DFT results

Task: estimate the r²SCAN result for gadolinium gallium garnet (Gd3Ga5O12).
Answer: mean linear thermal expansion at 300 K 7.1 ppm/K, mean linear thermal expansion from 300 to 1000 K 8.4 ppm/K, fully quasi harmonic thermal expansion at 300 K 7.3 ppm/K, mean Gruneisen parameter at 300 K 1.34, thermal pressure at 300 K 3.6 MPa/K and zero point swelling 0.67 % of volume
In the lab, Gd3Ga5O12 (Ia-3d) shows a linear thermal expansion coefficient of 7.24 10⁻⁶/K (300 K).

Task: estimate the r2SCAN + SOC result for conduction electrons in C6H6CaCl2N2O in #7.
Answer: Seebeck coefficient at 600 K (doping 1e+18 per cm³) -691 μV/K, Seebeck coefficient at 600 K (doping 1e+19 per cm³) -492 μV/K, Seebeck coefficient at 600 K (doping 1e+20 per cm³) -295 μV/K and Seebeck coefficient at 600 K (doping 1e+21 per cm³) -105 μV/K